Simulation summary

| Formula | System | Method | Remark | Result |
|---|---|---|---|---|
| adsorbed HCN → adsorbed CN + adsorbed H on η2-CuAl(001) with Al/Cu termination, lattice axes labelled so that b < c < a | - | optB88-vdW//rev-vdW-DF2 | the same calculation in rev-vdW-DF2 missed its lab check | forward barrier Ea,fwd, referenced to the adsorbed reactant 0.68 eV; apparent activation barrier, referenced to the gas-phase reactant -0.82 eV |
| Si2Cl6* → SiCl2SiCl3* + Cl* over Si-terminated TaSi2(10-12) in the presence of 2.6 N(CH3)2 per nm² | slab area 1.53 × 10⁻¹⁴ cm² per cell | r2SCAN+rVV10//rev-vdW-DF2 | the same calculation in rev-vdW-DF2 missed its lab check on clean surfaces' barriers | forward barrier Ea,fwd, referenced to the adsorbed reactant 1.32 eV; apparent activation barrier, referenced to the gas-phase reactant 0.64 eV; ΔETS relative to the clean surface (gas-phase reference for both) 0.76 eV |
| CH3OH* → CH2OH* + H* on Cp-precovered Ru(0001) (1.3 Cp/nm²) | slab area 1.59 × 10⁻¹⁴ cm² per cell | RPBE//rev-vdW-DF2 | - | forward barrier Ea,fwd, referenced to the adsorbed reactant 0.92 eV; Ea,rev (from separately adsorbed products) 0.88 eV |
| the reaction Ir(acac)3* → Ir(acac)2* + acac* on Ir(211) precovered with 5.5 NH per nm² | 1.82 nm² cell, acac: acetylacetonate | optB88-vdW//rev-vdW-DF2 | the same calculation in rev-vdW-DF2 missed its lab check on clean surfaces' barriers; the layer rearranges into a higher form than its reference, and a lower one may exist; the search may have missed a lower arrangement of the layer; DFT didn't follow the whole path | forward barrier Ea,fwd, referenced to the adsorbed reactant 1.80 eV; apparent activation barrier, referenced to the gas-phase reactant 0.38 eV |
| MoO2Cl2* → MoOCl2* + O* on H-precovered, Si-terminated tetragonal MoSi2(112) (7.3 H/nm²) | slab area 1.24 × 10⁻¹⁴ cm² per cell | RPBE//rev-vdW-DF2 | the surface itself rearranges; the layer rearranges into a higher form than its reference, and a lower one may exist; an adsorbed state may be short-lived; it may split as it lands | forward barrier Ea,fwd, referenced to the adsorbed reactant 0.66 eV |
| H abstraction from the hfac ligand, Rh(hfac)(CO)2* → Rh(CF3C(O)CC(CF3)O)(CO)2* + H*, on Si-covered Rh(211) (4.5 nm⁻²) | 1.78 nm² cell, hfac: hexafluoroacetylacetonate | optB88-vdW//rev-vdW-DF2 | the same calculation in rev-vdW-DF2 missed its lab check on clean surfaces' barriers | forward barrier Ea,fwd, referenced to the adsorbed reactant 0.99 eV; apparent activation barrier, referenced to the gas-phase reactant -2.34 eV |
| dissociation of adsorbed Si2H6 into 2 adsorbed SiH3 on Mo(110) at a Cp precoverage of 2.3 nm⁻² | slab area 1.75 × 10⁻¹⁴ cm² per cell | optB88-vdW//rev-vdW-DF2 | the same calculation in rev-vdW-DF2 missed its lab check on clean surfaces' barriers; an adsorbed state may be short-lived; it may split as it lands; the path may rise further; only an estimate, as no saddle converged | forward barrier Ea,fwd, referenced to the adsorbed reactant 0.03 eV |
| elementary step CH3CHNHCH3* → CH3CNHCH3* + H* at the Co/Si-terminated (110) surface of CoSi2 | - | r2SCAN+rVV10//rev-vdW-DF2 | the same calculation in rev-vdW-DF2 missed its lab check | forward barrier Ea,fwd, referenced to the adsorbed reactant 1.08 eV |